Computed values

With r2SCAN+rVV10, we obtain for EtI adsorbed on Ru(0001), with a quarter layer of O in hcp hollows (2×2) (coverage 0.99 per nm², intact) (remark: not checked against measurements) an energy of adsorption, negative when adsorption is favorable of -1.42 eV. Calculations on ClF₃/a-Al₂O₃ (7.2 F nm⁻²) (coverage 0.90 per nm², intact) with r2SCAN+rVV10 (remark: not checked against measurements; partly dissociated, with a bond stretched by over 18%; one small patch, and a learned potential made the glass; the surface is metastable, as it has a lower form; a bond of the surface opens) yield an energy of adsorption, negative when adsorption is favorable of -1.50 eV. With ωB97M-V//r2SCAN+rVV10, we obtain for Hf(NEtMe)4 adsorbed on a free monolayer of h-BN (coverage 0.74 per nm², intact) (remark: not checked against measurements) an energy of adsorption, negative when adsorption is favorable of -0.88 eV. With RPBE-D3//r2SCAN+rVV10, we obtain for H₂O adsorbed on bare Si(111), with adatoms and rest atoms (2×2) (coverage 0.65 per nm², intact) (remark: the same calculation in r2SCAN+rVV10 missed its lab check) an energy of adsorption, negative when adsorption is favorable of -0.27 eV.